AuGa (Pnma) | DFT-LDA (remark: doubtful) | N(E) within ~0.2 eV of EF 0.229 states/eV per atom
In4CN2O (I-42m) | DFT (PBEsol) (remark: metallic, and in good metals electrons carry most of the heat; the lattice part leaves out scattering by electrons, so may be too high) | wavenumber of the lowest-lying optical phonon at the Brillouin zone centre (negative if imaginary) 106.0 cm-1 | directionally averaged lattice thermal conductivity κL at 300 K 48.62 W/(m·K) | lattice thermal conductivity perpendicular to the c axis at 300 K 49.48 W/(m·K) | c-axis lattice thermal conductivity at 300 K 46.90 W/(m·K) | orientation-averaged phonon thermal conductivity at 300 K for isotopically pure material 48.92 W/(m·K)